Computed values

compound, case, functional, remark, result
isolated neutral Al–S diatomic system, "lowest electronic state found, relative to the separate atoms", scalar-relativistic CCSD(T), not checked against measurements, E_int at R = 0.9 Å 82.10 eV; E_int at R = 1 Å 55.98 eV; E_int at R = 1.1 Å 37.96 eV; E_int at R = 1.2 Å 24.71 eV; E_int at R = 1.3 Å 14.90 eV; E_int at R = 1.4 Å 7.884 eV
isolated neutral Xe–Tl diatomic system, "lowest electronic state found, relative to the separate atoms", scalar-relativistic CCSD(T), not checked against measurements, E_int at R = 1.1 Å 250.8 eV
an isolated pair of neutral Ne and Si atoms, "lowest electronic state found, relative to the separate atoms", scalar-relativistic r²SCAN, not checked against measurements, E_int at R = 2.4 Å 0.101 eV; E_int at R = 2.6 Å 0.028 eV; E_int at R = 2.8 Å -0.003 eV
isolated neutral Rb–Os diatomic system, "lowest electronic state found, relative to the separate atoms", scalar-relativistic LDA, not checked against measurements, E_int at R = 0.35 Å 9523.3 eV; E_int at R = 0.4 Å 6543.9 eV; E_int at R = 0.45 Å 4608.7 eV; E_int at R = 0.5 Å 3273.1 eV; E_int at R = 0.6 Å 1721.1 eV; E_int at R = 0.7 Å 980.9 eV
isolated neutral C–F diatomic system, "lowest electronic state found, relative to the separate atoms", scalar-relativistic PBE0, not checked against measurements, E_int at R = 0.05 Å 11172.2 eV; E_int at R = 0.07 Å 7153.7 eV; E_int at R = 0.1 Å 4287.8 eV; E_int at R = 0.125 Å 3018.1 eV; E_int at R = 0.15 Å 2214.7 eV; E_int at R = 0.2 Å 1302.2 eV
isolated neutral Rb–La diatomic system, "lowest electronic state found, relative to the separate atoms", scalar-relativistic CCSD(T), not checked against measurements, E_int at R = 1.6 Å 33.98 eV; E_int at R = 1.8 Å 18.01 eV; E_int at R = 2 Å 9.464 eV; E_int at R = 2.2 Å 4.778 eV; E_int at R = 2.4 Å 2.332 eV; E_int at R = 2.6 Å 1.078 eV
isolated neutral H–Cs diatomic system, "lowest electronic state found, relative to the separate atoms", scalar-relativistic MP2, "not checked against measurements; less sure, as one determinant describes the pair poorly", E_int at R = 0.3 Å 497.7 eV
an isolated pair of neutral K and Ca atoms, "lowest electronic state found, relative to the separate atoms", scalar-relativistic CCSD(T), not checked against measurements, E_int at R = 1.8 Å 8.543 eV; E_int at R = 2 Å 5.322 eV; E_int at R = 2.2 Å 3.507 eV; E_int at R = 2.4 Å 2.449 eV; E_int at R = 2.6 Å 1.735 eV; E_int at R = 2.8 Å 1.153 eV
isolated neutral Cr–Bi diatomic system, "lowest electronic state found, relative to the separate atoms", scalar-relativistic Hartree-Fock, "not checked against measurements; lacks spin-orbit coupling, which matters here", E_int at R = 1.1 Å 141.0 eV; E_int at R = 1.2 Å 95.52 eV; E_int at R = 1.3 Å 64.39 eV; E_int at R = 1.4 Å 43.78 eV; E_int at R = 1.5 Å 29.93 eV; E_int at R = 1.6 Å 20.69 eV
an isolated pair of neutral He and Kr atoms, "lowest electronic state found, relative to the separate atoms", scalar-relativistic LDA, the same calculation in r2SCAN missed its lab check on noble gases' repulsion below 80 eV, E_int at R = 0.7 Å 71.88 eV; E_int at R = 0.8 Å 47.72 eV; E_int at R = 0.9 Å 33.71 eV; E_int at R = 1 Å 24.56 eV; E_int at R = 1.1 Å 17.88 eV; E_int at R = 1.2 Å 13.05 eV
isolated neutral Nb–Sn diatomic system, "lowest electronic state found, relative to the separate atoms", scalar-relativistic ωB97M-V, not checked against measurements, E_int at R = 0.35 Å 8167.3 eV; E_int at R = 0.4 Å 5602.4 eV; E_int at R = 0.45 Å 3995.6 eV; E_int at R = 0.5 Å 2956.4 eV; E_int at R = 0.6 Å 1705.9 eV; E_int at R = 0.7 Å 1003.2 eV
isolated neutral Be–Cd diatomic system, "lowest electronic state found, relative to the separate atoms", scalar-relativistic CCSD(T), not checked against measurements, E_int at R = 1.6 Å 4.969 eV; E_int at R = 1.8 Å 2.611 eV; E_int at R = 2 Å 1.339 eV; E_int at R = 2.4 Å 0.270 eV; E_int at R = 2.6 Å 0.113 eV